First-principles data

Q: What does DFT-r2SCAN give for W at the Σ5 (001) twist grain boundary in fcc Rh (one solute atom per 0.72 nm²) (remark: not checked against measurements)?
A: The surface segregation energy from a substitutional site in bulk Rh, solute at its most stable site on either fracture surface (negative if bound) is -0.41 eV.

Q: What does DFT-r2SCAN give for Zn segregant at the Ti-terminated Rh(111)/TiN(111) coincidence interface (one solute atom per 1.00 nm², matched at 16:13 surface cells, rotated by 13.9°, TiN strained by -0.4% and -0.4%) (remark: not checked against measurements; an idealized interface, with no sites tried inside the TiN; the conductor would break within itself first)?
A: The solute free-surface segregation energy, Rh fracture surface vs bulk Rh substitutional site (negative if favourable) is -0.60 eV.

Task: estimate the DFT-r2SCAN result for the Rh(111)/Si-terminated 3C-SiC(111) coincidence interface containing P (one solute atom per 0.75 nm², matched at 4:3 surface cells, rotated by 30°, SiC strained by 0.7% and 0.7%) (remark: not checked against measurements; an idealized interface, with no sites tried inside the SiC; the conductor would break within itself first).
Answer: solute free-surface segregation energy, Rh fracture surface vs bulk Rh substitutional site (negative if favourable) -1.83 eV

Task: estimate the DFT-r2SCAN result for Co at the Rh(111)/β-Si₃N₄(0001) coincidence interface (one solute atom per 1.56 nm², matched at 25:3 surface cells, rotated by 30°, Si3N4 strained by 2% and 2%) (remark: not checked against measurements; an idealized interface, with no sites tried inside the Si3N4; the host has moments that may be an artifact).
Answer: solute free-surface segregation energy, Rh fracture surface vs bulk Rh substitutional site (negative if favourable) -0.29 eV

Q: What does DFT-r2SCAN give for P at the Rh(111)/TaN(0001) coincidence interface with N-terminated WC-type TaN (one solute atom per 1.00 nm², matched at 16:13 surface cells, rotated by 13.9°, TaN strained by 1.5% and 1.5%) (remark: not checked against measurements; an idealized interface, with no sites tried inside the TaN; the host has moments that may be an artifact; the fracture surfaces are metastable)?
A: The free-surface segregation energy, solute on the TaN fracture surface, referenced to a substitutional site in bulk rhodium (negative if bound) is -0.85 eV.